Compound, System, Theory, Density of states N(E) averaged over approximately EF ± 0.2 eV [states/eV per atom]
TiGeSi, "slab model of the (010) surface, ≈9-Å-thick layer with the outermost Ge substituted by Pd, indices in the ordered crystal's lattice basis", GGA-PBE, 0.697